Simulation summary

When K8S3Se in Pm-3m, no. 221 is calculated with PBEsol+D3 (remark: doubtful: it includes the strain energy of another functional's geometry), the mixing enthalpy with respect to Fm-3m K2Se and Fm-3m K2S is 2.409 meV per atom. When K8Se3S in Pm-3m is calculated with PBEsol+D3 (remark: doubtful: it includes the strain energy of another functional's geometry), the mixing enthalpy with respect to Fm-3m K2Se and Fm-3m K2S is 2.258 meV per atom.